Calculated properties

## the transition state for diffusion of B into the Ni-terminated δ-Ni2Si(100) surface, axes b < a < c, 1.9 B atoms/nm², between its most stable site up to 2.15 Å deep and that 2.15 to 4.3 Å deep
rev-vdW-DF2 results
remark: a whole plane shifted sideways, so it may depend on the slab's size
max. host atom displacement: 1.14 Å
host deformation energy: 1.68 eV

## saddle-point configuration for an inward H hop at the (Al,Ru)-terminated RuAl(110) surface, most weakly bound H adatom at a coverage of 10.5 atoms/nm² (8 per cell), the rest remaining adsorbed, between its most stable surface site and its most stable subsurface site within 2.15 Å of the surface
rev-vdW-DF2 results
maximum host-atom displacement induced by all H atoms in the cell: 0.24 Å
total host strain energy E_strain from all H atoms in the cell: 0.50 eV